Calculated properties

HSE06+D3(BJ) predicts that a freestanding sheet of monoclinic HfVSe₃Te [Cm] (1-layer) (remark: doubtful) has a WF of 5.76 eV.

vdW-DF-cx predicts that the (101) surface of CuGa2Te4 [I-42m] (15.5 Å film) (remark: doubtful: it includes the strain energy of another functional's geometry) has a surface energy σ of 0.56 J m⁻².

r²SCAN gives a neutral interstitial oxygen atom (Oᵢ) in trigonal Ti₆Bi₂N [P3̄m1] (vs. pure elements, 27 atoms/cell) a defect formation enthalpy ΔHf of -4.16 eV.

HSE06+D3 predicts that a freestanding sheet of rhombohedral TaVMo₂O₁₁ [R3m] (1-layer) has a theoretical bandgap of 2.64 eV.

GGA-PBEsol predicts that a monoclinic GdBiO₄(001) slab [P2₁/c] (film 11.6 angstroms in thickness) has an average nearest-neighbour interatomic distance of 2.110 Å, a geometric slab thickness excluding atomic radii of 10.47 Å and a shortest interatomic distance d_min of 2.026 Å.

r²SCAN predicts that the neutral antimony vacancy (V_Sb) (site 3 of 4) in triclinic In₃Al₃P₂Sb₄ [P1] (calculated in a cell of 24 atoms) has an average outward displacement of the defect's nearest neighbors of -0.448 Å and a maximum atomic displacement in the host lattice of 1.266 Å.

r²SCAN+SOC predicts that an arsenic substitutional on silicon (As_Si) (next to 4 Mo, 6 Si and 2 W) in orthorhombic W₂TiMoSi₄ [Pmm2] (substituted fraction x = 1/16) has a DOS within ~0.4 eV of EF of 0.465 states/eV per atom.

r²SCAN predicts that the neutral scandium vacancy (V_Sc) in tetragonal Sc₂TiPt₉ [P4/mmm] (calculated in a cell of 24 atoms) has a DOS within ~0.4 eV of EF of 0.670 states/eV per atom.